With rev-vdW-DF2, we obtain for an ordered monolayer of C6H6O (R-OH → RO* + ½ H2, R = phenyl) on bare Ir(111) (remark: this kind of calculation missed its lab check; at one density or more, a ring has leant over, and binds through its carbons) a packing density with the lowest energy per molecule (out of 3.93, 4.49 and 5.24) of 3.93 molecules/nm².
Calculations on a C-on-N substitution adjacent to an O-on-N substitution in boron nitride (BN) (F-43m) (charge 0, Cs symmetry, atom: the defect's C, with 4 B as neighbours) with DFT-r2SCAN yield a single-atom (Einstein) wavenumber (stiffest axis, with all other atoms held) of 1055 cm-1, a single-atom (Einstein) wavenumber (middle axis, with all other atoms held) of 1019 cm-1 and a single-atom (Einstein) wavenumber (softest axis, with all other atoms held) of 978 cm-1.
With DFT-r2SCAN, we obtain for near-interface H interstitial in the m-ZrO2(001)/a-SiO2 stack (d = 1.5 Å from interface 1 into the a-SiO2, q = +1: bonded to 1 O, q = -1: bonded to 1 Si, Fermi level at the valence-band maximum of monoclinic ZrO2, relative to H2 molecules) (remark: one site in one model; includes a wider rearrangement of the stack; not checked against measurements) a formation energy (charge -1) of 3.92 eV.
With DFT-r2SCAN, we obtain for a Ga atom (bonded to 4 O; 2.98 Å from the defect) at interstitial H (charge -1; as H on metal; nearest metals Zn at 1.6 Å, Ga at 1.7 Å, Ga at 3.0 Å, Ga at 3.1 Å and Ga at 3.6 Å) in amorphous Ga-Zn oxide (Ga:Zn = 5:1) (remark: such values missed their lab check; a learned potential made the glass; usually not the lowest form at this charge; the sign means little, as η is near 1) a quadrupole coupling C_Q of ⁷¹Ga of -18.9 MHz and a field-gradient asymmetry η of 0.95.
Calculations on a 2-atom Ag cluster on θ-TaN(0001) with a full layer of NH in the sites of the next N (most favorable adsorption geometry found, cluster unreacted with the surface) with r2SCAN+rVV10 (remark: this method missed its lab check; the program warned about an electronic state; the slab's magnetism may be an artefact; an idealized termination) yield a binding energy per atom against isolated adatoms (positive if bound) of 0.74 eV and an energy to detach one atom as an isolated adatom of 1.49 eV.
Calculations on a H-on-As substitution in ordered AlSb0.125As0.875 (F-43m) (ordered alloy, 24g site, CN = 4 (Al), mean bond 2.47 Å) with DFT-HSE06 (remark: a charge may not be stable) yield a transition level above valence band (0/-1) of 1.55 eV, a transition level below conduction band (0/-1) of 0.12 eV, a transition level above valence band (-1/-2) of 1.64 eV and a transition level below conduction band (-1/-2) of 0.03 eV.
With RPBE+D4, we obtain for diffusion of the interstitial N in bulk tetragonal MoSi2 (remark: the same calculation in r2SCAN missed its lab check) a migration barrier of 1.21 eV.
With r2SCAN+rVV10, we obtain for a single Ag atom adsorbed on clean GaAs(110) (remark: this method missed its lab check on metal adatoms) an adsorption energy from the free atom (negative if bound) of -1.871 eV.
Calculations on Zn-substituted C54-TiSi2(131) (one Ti site, 2.8 Å below the Si/Ti-terminated surface) (unit cell with a < b < c) with rev-vdW-DF2 (remark: this method missed its lab check on pure metals) yield a substitution energy (Zn taken from solid Zn, Ti returned to solid Ti) of 3.30 eV and a segregation energy (from the like site 4.6 Å deep, negative if this site is favored) of 0.18 eV.
With LAK on r2SCAN geometries, we obtain for an O atom (neighbours Ga at 1.81 Å (which has 4 O), Ga at 1.85 Å (4 O), In at 2.15 Å (6 O); 3.62 Å from the defect) at an O vacancy with one H 2.7 Å away (charge -1; as H on metal; the missing O was bonded to 1 In and 2 Ga; the metals nearest to the vacant site are Ga at 0.8 Å, In at 2.3 Å, Ga at 2.8 Å, Ga at 3.2 Å and Ga at 3.5 Å) in amorphous indium-gallium oxide (1:2 In:Ga) (remark: such values missed their lab check; a learned potential made the glass; metals trap two of the electrons, and in HSE06 such forms are almost never as stable as charge +1) a quadrupole coupling C_Q of ¹⁷O of 4.79 MHz and a field-gradient asymmetry η of 0.09.
With ωB97M-V//ωB97X-D3(BJ), we obtain for the product complex of the gas-phase ligand exchange Co(tmeda)Cl2 + SiH(CH3)3 → CoH(tmeda)Cl + SiCl(CH3)3 (quartet; tmeda: tetramethylethylenediamine) (remark: not checked against measurements) an enthalpy at 298 K relative to the separated reactants of 37.9 kJ/mol.
Calculations on Y on Zr's site next to a vacancy of O in HfZrO4 (Pc) (on the O site with 1 Hf + 2 Zr neighbours at a mean 2.11 Å, net spin 0 μB at charge -1 and 1 μB at charge -2, in a metastable form at charge -1) with DFT-r2SCAN (remark: one charge is never the lowest (negative U); the pair isn't bound at some charges; this method missed its lab check) yield a transition level above valence band (-1/-2) of 4.46 eV and a transition level below conduction band (-1/-2) of 0.00 eV.
Calculations on the dissociation of adsorbed NH2NH into adsorbed NH2N and H on Rh(100) with rev-vdW-DF2 (remark: not checked against measurements) yield a reaction energy (each species adsorbed separately) of 0.00 eV.
Calculations on a polar Pca2_1 Hf0.5Zr0.5O2(001) slab between the Ti faces of two TiN(111) electrodes shorted together (8 cation planes thick, ordered alloy, rock-salt TiN strained to fit the film, abrupt single-domain model, polarization counted from cubic fluorite, with 1 O added for each outermost cation at its top interface, at the bottom electrode) with r2SCAN+rVV10 (remark: this method missed its lab check; a band edge is near the Fermi level in r2SCAN+rVV10, so carriers may spill into the film; electrons in the film probably pin an interface's barrier; includes any change in the interface's bonding) yield a change in the electron barrier on polarization switching (pointing away from the electrode minus toward it) of 0.48 eV.
With ωB97X-D3(BJ), we obtain for the transition state of the gas-phase silylation MoH2(EtCp)2 + SiH4 → MoH(EtCp)2(SiH3) + H2 (S = 0 pathway) a Mo-H distance (breaking bond) of 1.80 Å, a Mo-H Mayer bond order (breaking bond) of 0.43, a H-Si distance (breaking bond) of 1.73 Å, a H-Si Mayer bond order (breaking bond) of 0.55, a Mo-Si distance (forming bond) of 2.65 Å and a Mo-Si Mayer bond order (forming bond) of 0.64.
With HSE06-D3(BJ) on r2SCAN+rVV10 geometries, we obtain for BP on MoSSe (S-Mo-Se from the bottom) in AbA Ca stacking (stacking sequence read from the bottom up, capital letters denote anions, lattice-matched by strain) (remark: not checked against measurements) an electrostatic potential step (vacuum above minus below) of 892.9 mV.